Computed values

compound  symmetry  case  functional  result
RhInBi  F-43m  (110) facet, slab thickness = 11.4 Å  r2SCAN+SOC  E_vac − E_F 4.35 eV
ZrAuAl2  P4/mmm  -  PBEsol  average DOS within approximately ±0.4 eV of the Fermi level 0.398 states/eV per atom